First-principles data

Compound; Case; Method; Remark; Result
gaseous WOCl4(PMe3); name: tetrachlorooxo(trimethylphosphine)tungsten; G0W0@ωB97X-D3(BJ)//ωB97X-D3(BJ); not checked against measurements; "EB of occupied level 13 (numbered from the HOMO, degenerate levels grouped) 13.3 eV; EB of occupied level 14 (numbered from the HOMO, degenerate levels grouped) 13.8 eV; EB of occupied level 15 (numbered from the HOMO, degenerate levels grouped) 14.2 eV; EB of occupied level 16 (numbered from the HOMO, degenerate levels grouped) 14.2 eV; EB of occupied level 17 (numbered from the HOMO, degenerate levels grouped) 14.6 eV; EB of occupied level 18 (numbered from the HOMO, degenerate levels grouped) 14.7 eV"
gaseous MoCp; name: (cyclopentadienyl)molybdenum; G0W0@ωB97X-D3(BJ)//ωB97X-D3(BJ); not checked against measurements; "EB of occupied level 13 (numbered from the HOMO, degenerate levels grouped) 22.2 eV; EB of occupied level 14 (numbered from the HOMO, degenerate levels grouped) 26.6 eV"
gaseous Fe(allyl)2; name: bis(allyl)iron; G0W0@ωB97X-D3(BJ)//ωB97X-D3(BJ); not checked against measurements; "EB of occupied level 13 (numbered from the HOMO, degenerate levels grouped) 13.1 eV; EB of occupied level 14 (numbered from the HOMO, degenerate levels grouped) 13.2 eV; EB of occupied level 15 (numbered from the HOMO, degenerate levels grouped) 13.4 eV; EB of occupied level 16 (numbered from the HOMO, degenerate levels grouped) 13.5 eV; EB of occupied level 17 (numbered from the HOMO, degenerate levels grouped) 14.5 eV; EB of occupied level 18 (numbered from the HOMO, degenerate levels grouped) 16.1 eV"
gaseous VCp2; name: bis(cyclopentadienyl)vanadium; G0W0@ωB97X-D3(BJ)//ωB97X-D3(BJ); not checked against measurements; "EB of occupied level 13 (numbered from the HOMO, degenerate levels grouped) 22.3 eV; EB of occupied level 14 (numbered from the HOMO, degenerate levels grouped) 26.8 eV"